First-principles data

Compound  Functional  Remark  Excess energy of Re on a substitutional site over the most favorable Re configuration there [eV]  Relative energy of the substitutional Re–vacancy pair on Ru sites, referenced to the most stable Re state there [eV]  Energy of the Re interstitial/interstitialcy relative to the lowest-energy Re configuration there [eV]
Re diffusion along the Σ7 (21-30)[0001] symmetric tilt grain boundary in hcp Ru  DFT (PBEsol)  the same calculation in r2SCAN missed its lab check  0.00  1.31  1.56